First-principles data

We ran r²SCAN on a Si dangling bond (backed by three O) near the interface of nitrided SiO2 on Si0.75Ge0.25(110) strained to Si (6.1 Å into the amorphous SiO2 from interface 1, Fermi level at the VBM of Si0.75Ge0.25, against H2 molecules) (remark: one site in one model; not checked against measurements) and found that its formation energy from the H-passivated site (charge +1) is 2.05 eV and its formation energy from the H-passivated site (charge 0) is 1.88 eV.
We ran rev-vdW-DF2 on Cu(dmap)2 adsorbed on Al-terminated θ-CuAl2(001) precovered with 3.8 CH3 per nm² (1.83 nm² cell, dmap: 1-dimethylamino-2-propoxide) (remark: the surface itself rearranges; the layer rearranges into a higher form than its reference, and a lower one may exist; the search may have missed a lower arrangement of the layer) and found that its shortest bond from adsorbate Cu to surface Al is 2.38 Å, its shortest bond from adsorbate O to surface Al is 1.81 Å, its shortest bond from adsorbate N to surface Al is 2.27 Å, its longest C-C bond length within the adsorbate is 1.54 Å, its Cu-O bond length within the adsorbate is 2.19 Å and its longest C-O bond length within the adsorbate is 1.46 Å.
When the extrinsic stacking fault on (111) in ZnSe (F-43m) is calculated with PBEsol on r2SCAN geometries, the step in an electron's potential energy across the fault (going towards the cation face) is 0.008 eV.
When the band of the bend of OH bonded to Si (mixed with the Si-O stretch of OH bonded to Si; motion of the slab's own bonds; the higher in wavenumber of 2 such; one mode per cell) at the reacting site after the step O-H* + O-SiMe2(NMe2)* → (O)2SiMe2* + HNMe2 (earlier: SiMe2(NMe2)2 binds at O-H and loses NMe2 as HNMe2) on OH-terminated amorphous SiO2 (4.1 OH nm⁻²) (A_cell = 1.5 nm²) is calculated with r2SCAN+rVV10 (remark: such values missed their lab check in r2SCAN+rVV10; one small patch, and a learned potential made the glass; the product may have lower forms), the harmonic wavenumber is 1045 cm-1.
When the etch step (*Si)2(*SiBr)SiBr + HBr(g) → (*Si)2SiBr2 + *SiHBr (HBr breaking the Si-Si dimer bond) on Br-terminated Si(100)-(2×1), one Br per dimer atom (A = 1.18 nm² per surface cell) is calculated with transition-state theory on rev-vdW-DF2//r2SCAN+rVV10 (remark: r2SCAN+rVV10 missed its lab check on barriers), the log10 of the rate of crossing the barrier in s⁻¹ (from the gas at 1 Torr, per free site, 25 °C) is -26.4, the log10 of the rate of crossing the barrier in s⁻¹ (from the gas at 1 Torr, per free site, 250 °C) is -14.0, the log10 of the rate of crossing the barrier in s⁻¹ (from the gas at 1 Torr, per free site, 600 °C) is -7.3, the log10 of the rate constant of crossing the barrier in s⁻¹ (from the adsorbed state, 25 °C) is -19.9 and the log10 of the rate constant of crossing the barrier in s⁻¹ (from the adsorbed state, 250 °C) is -6.7.
When Al-doped 3C-SiC (F-43m) with 6.25% of the Si sites substituted (3.0×10²¹ cm⁻³) (periodic arrangement of neutral dopant atoms, cell size and shape as in the undoped r2SCAN bulk) is calculated with r²SCAN (remark: the same calculation in HSE06 missed its lab check), the change from spin-orbit coupling in the optical effective mass (undoped host with as many holes in rigid bands) is 0.0 %.
We ran optB88-vdW//rev-vdW-DF2 on the reaction CC(O)O* → CO2* + C* on Ir(211) (remark: the same calculation in rev-vdW-DF2 missed its lab check) and found that its activation barrier from the adsorbed reactant is 1.07 eV.
When gaseous Al(O)H⁻ (doublet, anion of: hydridooxoaluminium) is calculated with ωB97X-D3(BJ), the harmonic wavenumber (mode 1 of 3 in ascending order) is 561 cm-1, the harmonic wavenumber (mode 2 of 3 in ascending order) is 978 cm-1 and the harmonic wavenumber (mode 3 of 3 in ascending order) is 1554 cm-1.